crystal; functional; remark; substitution energy (Mo taken from solid Mo, Sc returned to solid Sc) [eV]; segregation energy (from the like site 4.9 Å deep, negative if this site is favored) [eV]
Mo in place of one Sc atom 0.2 Å below the Al/Sc-terminated Al3Sc(111) surface; RPBE on rescaled rev-vdW-DF2 geometries; the same calculation in rev-vdW-DF2 missed its lab check on pure metals; 0.65; -0.68